Computed values

| compound | symmetry | case | functional | remark | result |
|---|---|---|---|---|---|
| Ga2Zr2Hf | P4/mbm | (100) face, 10.8-Å-thick slab | HSE | - | electronic DOS in a window of about ±0.2 eV centered on the Fermi energy 0.873 states/eV per atom |
| Zr2S | P-3m1 | (11-20) face, 3.5-Å-thick slab | HISS | - | electronic DOS in a window of about ±0.2 eV centered on the Fermi energy 0.976 states/eV per atom |
| Ni5GeS2 | I4/mmm | - | r²SCAN+rVV10 | - | electronic DOS in a window of about ±0.2 eV centered on the Fermi energy 0.619 states/eV per atom |
| SnIn3 | Pm-3m | (111) face, 5.4-Å-thick slab | r²SCAN+SOC | doubtful | electronic DOS in a window of about ±0.2 eV centered on the Fermi energy 0.383 states/eV per atom |
| RuZn4 | I4/m | (110) surface, 17.7 Å film | HSE | - | electronic DOS in a window of about ±0.2 eV centered on the Fermi energy 0.175 states/eV per atom |
| Al3Au2IrZrHf2 | Amm2 | (010) face, 5.8-Å-thick slab | TM | - | electronic DOS in a window of about ±0.2 eV centered on the Fermi energy 0.787 states/eV per atom |
| GaPt2Y | - | (10-10) surface slab, around 11 Å in thickness, indices relative to the ordered structure's axes, outermost Pt exchanged for Ni | WC | - | electronic DOS in a window of about ±0.2 eV centered on the Fermi energy 0.581 states/eV per atom |
| TaCrAlC | P-6m2 | (11-20) surface, 6.0 Å film | GGA-PBEsol | - | electronic DOS in a window of about ±0.2 eV centered on the Fermi energy 0.619 states/eV per atom; spin polarization P close to the Fermi level 15.18 %; maximum local spin moment 1.720 Bohr magnetons |
| MgLaSn | P4/nmm | (100) surface, 13.8 Å film | GGA-PBEsol | - | electronic DOS in a window of about ±0.2 eV centered on the Fermi energy 0.855 states/eV per atom |
| In3CuPd2La3 | P-62m | (10-10) face, 19.7-Å-thick slab | r²SCAN | - | electronic DOS in a window of about ±0.2 eV centered on the Fermi energy 0.680 states/eV per atom |
| D024 Pd3Zr | P63/mmc | (0001) face, 20.7-Å-thick slab | r²SCAN | - | electronic DOS in a window of about ±0.2 eV centered on the Fermi energy 0.196 states/eV per atom |
| Cu2CoZr | I4/mmm | (100) face, 3.6-Å-thick slab | r²SCAN | - | electronic DOS in a window of about ±0.2 eV centered on the Fermi energy 0.995 states/eV per atom |
| AgCa5 | C2/m | - | HSE | - | electronic DOS in a window of about ±0.2 eV centered on the Fermi energy 0.805 states/eV per atom |
| NiB4 | R-3m | (11-20) face, 7.2-Å-thick slab | r²SCAN | - | electronic DOS in a window of about ±0.2 eV centered on the Fermi energy 0.156 states/eV per atom |
| Cr2MoNbC2 | P4mm | (110) face, 4.3-Å-thick slab | TM | - | electronic DOS in a window of about ±0.2 eV centered on the Fermi energy 0.731 states/eV per atom |
| La2BaO2 | I4/mmm | (101) face, 8.1-Å-thick slab | GGA-PBEsol | - | electronic DOS in a window of about ±0.2 eV centered on the Fermi energy 1.127 states/eV per atom |
| Sn3IrLa | I4mm | - | HSE12s | - | electronic DOS in a window of about ±0.2 eV centered on the Fermi energy 0.268 states/eV per atom |
| SrCaInN | Cmcm | (001) surface, 4.9 Å film | r²SCAN | doubtful | electronic DOS in a window of about ±0.2 eV centered on the Fermi energy 0.387 states/eV per atom |
| PtTi2 | I4/mmm | (100) face, 6.3-Å-thick slab | MS-PBEl | - | electronic DOS in a window of about ±0.2 eV centered on the Fermi energy 0.930 states/eV per atom |
| Ni5Sc4Sr | P4/mmm | (110) face, 4.5-Å-thick slab | HSE12 | - | electronic DOS in a window of about ±0.2 eV centered on the Fermi energy 0.489 states/eV per atom |
| Al3NiCa3Si2 | P-62m | - | BLYP | doubtful | electronic DOS in a window of about ±0.2 eV centered on the Fermi energy 0.459 states/eV per atom |
| Au3Cu2 | C2/m | (001) surface, 4.5 Å film | r²SCAN+SOC | doubtful: the k-mesh, or the interpolation on it, may be too coarse | electronic DOS in a window of about ±0.2 eV centered on the Fermi energy 0.270 states/eV per atom |
| NiPd2 | I4/mmm | (100) face, 6.8-Å-thick slab | HSE | - | electronic DOS in a window of about ±0.2 eV centered on the Fermi energy 0.320 states/eV per atom; spin polarization P close to the Fermi level -32.90 %; maximum local spin moment 1.494 Bohr magnetons |
| PdIrHfSc | F-43m | (110) face, 6.9-Å-thick slab | GGA-PBEsol | - | electronic DOS in a window of about ±0.2 eV centered on the Fermi energy 0.710 states/eV per atom |
| Ta5Ti | P21/m | (010) face, 9.2-Å-thick slab | HSE | - | electronic DOS in a window of about ±0.2 eV centered on the Fermi energy 1.027 states/eV per atom |
| Pt4BaSi4 | I4/m | (100) face, 8.4-Å-thick slab | optPBE-vdW | - | electronic DOS in a window of about ±0.2 eV centered on the Fermi energy 0.347 states/eV per atom |
| Pt3Fe2 | Fdd2 | - | GGA-PBEsol | - | electronic DOS in a window of about ±0.2 eV centered on the Fermi energy 0.794 states/eV per atom; spin polarization P close to the Fermi level -54.88 %; maximum local spin moment 3.019 Bohr magnetons |
| CaRu2C2 | I4/mmm | (100) surface, 5.7 Å film | HSE | - | electronic DOS in a window of about ±0.2 eV centered on the Fermi energy 0.409 states/eV per atom |
| Mo2CoNi2Si4 | P-3m1 | - | HSEsol | - | electronic DOS in a window of about ±0.2 eV centered on the Fermi energy 0.424 states/eV per atom |
| WCo5Al4 | P4/mmm | - | HSE | - | electronic DOS in a window of about ±0.2 eV centered on the Fermi energy 0.160 states/eV per atom |
| IrBaO5 | P-1 | (001) face, 13.2-Å-thick slab | r²SCAN | - | electronic DOS in a window of about ±0.2 eV centered on the Fermi energy 0.636 states/eV per atom |
| Ir5Ti | Cmmm | (100) face, 7.6-Å-thick slab | rev-vdW-DF2 | - | electronic DOS in a window of about ±0.2 eV centered on the Fermi energy 1.172 states/eV per atom |